At the r²SCAN level, Mg2Ni2Ir11Cu3Zn2 (space group Pmm2) (remark: the magnetic order is undecided) shows a magnetic moment of 0.0 μB/atom.
At the HSE level, Mg2NiO4 (space group Cmmm) shows a magnetic moment of 0.0 μB/atom.
At the r²SCAN level, Sr2BiAlO6 (space group Fm-3m) shows a magnetic moment of 0.0 μB/atom.
At the r2SCAN+U level, FeTi4Ge3O16 (space group Pmmm) shows a magnetic moment of 0.2 μB/atom.
According to r2SCAN+rVV10, Rb4Ag3Cl10 (space group I4/mmm) has a magnetic moment of 0.0 μB/atom.
According to r²SCAN, cubic Laves phase LaAl2 (space group Fd-3m) has a magnetic moment of 0.0 μB/atom.
According to r2SCAN+D4, Ta5SeS2 (space group P4mm) has a magnetic moment of 0.0 μB/atom.
At the r²SCAN level, In2HfBr6 (space group Fm-3m) shows a magnetic moment of 0.0 μB/atom.
At the r2SCAN+rVV10 level, Ra21Hg14Sb4 (space group Fmmm) shows a magnetic moment of 0.0 μB/atom.
At the r²SCAN level, Hf6Os5Au2 (space group I4/mmm) shows a magnetic moment of 0.0 μB/atom.
At the r²SCAN level, Ti3GaN (space group Pm-3m) shows a magnetic moment of 0.0 μB/atom.
According to r2SCAN+rVV10, AgAuIn2S4 (space group I-42m) has a magnetic moment of 0.0 μB/atom.
According to r²SCAN, Sc16SnSi15O56 (space group R-3c) has a magnetic moment of 0.0 μB/atom.
At the HSE06+D3 level, 15R-ZnS (space group R3m) shows a magnetic moment of 0.0 μB/atom.
At the GGA-PBEsol level, Cu4S3 (space group R-3m) shows a magnetic moment of 0.0 μB/atom.
According to r²SCAN, Sc3TeS (space group P2_1/m) has a magnetic moment of 0.0 μB/atom.
According to r²SCAN, Ac2C2N (space group C2/m) has a magnetic moment of 0.0 μB/atom.
At the r²SCAN level, Ni3Cu2Ga5 (space group P4/mmm) shows a magnetic moment of 0.0 μB/atom.
At the r²SCAN level, K4Nb12O19 (space group I4/mmm) shows a magnetic moment of 0.0 μB/atom.
According to r²SCAN, ZnIn2Se2S2 (space group F-43m) has a magnetic moment of 0.0 μB/atom.
At the r²SCAN level, Pd2Te3Se (space group P-3m1) shows a magnetic moment of 0.0 μB/atom.
According to r2SCAN+rVV10, CdIn2Zr2S8 (space group Imm2) has a magnetic moment of 0.0 μB/atom.
According to HSE, ε1-Cu3Ge (space group Pmmn) has a magnetic moment of 0.0 μB/atom.
According to HSE06+D3, B35C2N35 (space group Pmm2) has a magnetic moment of 0.0 μB/atom.